Calculated properties

When the recoil ejection of Si from the surface of bare Si(111), with adatoms and rest atoms (2×2) (kick along the outward normal to the Si atom, which has 3 Si-Si bonds to the surface and lies 0.70 Å below the highest atom, 1.54 nm² cell at 0 K) is calculated with r2SCAN molecular dynamics (remark: this method missed its lab check on differences between elements' cohesive energies), the recoil energy at the ejection threshold is 7.44 eV and the threshold recoil energy divided by the unrelaxed removal energy is 1.14.